First-principles data

Calculations on substitutional Sn on the W site in amorphous Ru46W28N26 (mean of the per-site values) with r2SCAN meta-GGA (remark: not checked against measurements; a learned potential made the glass; only 2 sites gave a value; sites were chosen for an easy hop of the host's atom) yield a barrier to hop into a neighbouring W vacancy of 1.60 eV.
With ωB97M-V/SMD//B3LYP-D4, we obtain for the third transition state in the aqueous oxidation of the Si-Sb bond of SiH2(OH)-SbH2 (a cluster model of antimony-doped silicon) by H2O2 with F⁻ (3 further explicit waters, etchant at 1 mol/L, its parts already together, multistep oxidation; at this point: Sb-O forms, O-O breaks and 3 H transfers) a Si-Sb Wiberg bond order (bond to the leaving group) of 0.05, an intrinsic atomic orbital charge on the central Si of 1.35 e and an intrinsic atomic orbital charge on the leaving Sb of -0.52 e.
With PBEsol + Landauer transport, we obtain for Cu at the Σ3 (111)[1-10] symmetric tilt grain boundary (coherent twin) in fcc Al (substituting for Al, 2.89 solute atoms per nm²) (remark: the same calculation in r2SCAN missed its lab check on pure metals' clean boundaries; the solute hardly binds there; the solute's site lies off the boundary plane; the functionals differ widely on the added resistance; may not be converged) a specific resistance added to the clean boundary's of 0.002 fΩ m², a specific resistance of 0.133 fΩ m², a mean electron reflection probability of 16.4 % and a Landauer conductance per area of 1.231 ×10¹⁵ S/m².
Calculations on an isolated Pt adatom at the B-type step (triangular microfacet) on Co(0001) with RPBE (remark: the same calculation in r2SCAN+rVV10 missed its lab check on barriers; the adatom is metastable, as it's lower once it enters or rearranges the surface) yield a hopping barrier on the upper terrace of 0.119 eV, a hopping barrier along the step's foot of 0.480 eV, a barrier for descending the step by a hop, from its upper edge of 0.539 eV, a Ehrlich-Schwoebel barrier by a hop (descent saddle less terrace saddle) of 0.325 eV, a barrier for descending the step by exchange, from its upper edge of 0.118 eV and a Ehrlich-Schwoebel barrier by exchange (descent saddle less terrace saddle) of -0.095 eV.
With r²SCAN with a full core hole, we obtain for an O atom (neighbours In at 2.09 Å (which has 6 O), In at 2.13 Å (6 O), In at 2.28 Å (6 O), Zn at 2.32 Å (4 O)) in amorphous indium gallium zinc oxide with an atomic ratio of In:Ga:Zn = 2:1:3 (pristine, quenched model 6, 1 eV broadening, energies calibrated against the measured ZnO peak) (remark: such values missed their lab check; a learned potential made the glass) an onset of the O K-edge absorption (where the cross-section reaches 0.25 Mb) of 531.38 eV, a centroid of the O K-edge absorption (over 528 to 548 eV) of 537.99 eV, a peak energy of the O K-edge absorption (1st of 2 peaks) of 533.2 eV and a peak energy of the O K-edge absorption (2nd of 2 peaks) of 537.9 eV.
Calculations on the reaction CH3C(CH)NC(CH2)NC(CH2)CH2* → CH3C(C)NC(CH2)NC(CH2)CH2* + H* on Al/Cu-terminated η2-CuAl(001) (axes b < c < a) with rev-vdW-DF2 (remark: this method missed its lab check) yield an activation barrier from the adsorbed reactant of 1.39 eV.
Calculations on one impact of a neutral 25 eV Kr atom on fluorinated monoclinic HfO2(-111) at a coverage of 18.3 F nm⁻² (perpendicular incidence, target point 0.1 Å from the highest Hf, line 0.54 Å from F lying 1.8 Å above the top and 0.10 Å from Hf lying at the top, substrate at 0 K, depth zero at the host's highest atom and negative above it) with r²SCAN molecular dynamics (remark: one trajectory, not a mean) yield a depth of the projectile (at 1.3 fs) of -5.08 Å, a depth of the projectile (at 9.8 fs) of -4.43 Å, a depth of the projectile (at 18.4 fs) of -3.79 Å, a depth of the projectile (at 29.1 fs) of -3.08 Å, a depth of the projectile (at 41.1 fs) of -2.48 Å and a depth of the projectile (at 56.6 fs) of -1.88 Å.
With HISS, we obtain for the C_i–S_C pair in 4H-SiC (cubic-like C lattice site (k), N↑ − N↓ = 1 at charge +3 and 0 at charge +2 (moments in μB), local-minimum but not lowest-energy structure at charge +2) (remark: the pair isn't bound at some charges; from an extrapolated curve; such barriers missed their lab check, and real ones can be far lower) a classical capture barrier from the configuration-coordinate curves (hole capture at charge +2) of 0.01 eV.